First-principles data

Calculations on ordered Cu$_{3}$Ta$_{0.2}$Nb$_{0.8}$S$_{4}$ (P$\bar{4}$2m, tetragonal) with r²SCAN yield a formation enthalpy of -0.70 eV per atom.

Calculations on TaS (P$\bar{6}$m2, hexagonal) with GGA-PBEsol yield a formation enthalpy of -0.85 eV per atom.

Calculations on Ti$_{3}$H$_{5}$O (P$\bar{3}$m1, trigonal) with r²SCAN yield a formation enthalpy of -0.97 eV per atom.

With r²SCAN, we obtain for La$_{5}$N$_{4}$H (C2/m, monoclinic) a formation enthalpy of -1.36 eV per atom.

Calculations on AgCuZnSnO$_{4}$ (I$\bar{4}$, tetragonal) with r²SCAN+rVV10 yield a formation enthalpy of -1.03 eV per atom.

Calculations on K$_{2}$BiPaO$_{6}$ (P23, cubic) with r²SCAN yield a formation enthalpy of -2.28 eV per atom.

Calculations on Ni2SiP (Pbcm) with r²SCAN yield a formation enthalpy of -0.42 eV per atom.

With HSE, we obtain for BaSr$_{2}$Be$_{2}$O$_{3}$Te$_{2}$ (R32, rhombohedral) a formation enthalpy of -2.50 eV per atom.

Calculations on TiMoAl$_{2}$Si$_{2}$ (Pmma, orthorhombic) with r²SCAN yield a formation enthalpy of -0.36 eV per atom.

Calculations on In$_{6}$Zr$_{9}$N$_{13}$ (P$\bar{3}$m1, trigonal) with GGA-PBEsol yield a formation enthalpy of -1.22 eV per atom.

With r²SCAN+rVV10, we obtain for TiZnAl$_{17}$As$_{19}$ (P1, triclinic) a formation enthalpy of -0.57 eV per atom.

With r²SCAN, we obtain for Lu$_{8}$Nb$_{8}$O$_{31}$ (P1, triclinic) a formation enthalpy of -3.37 eV per atom.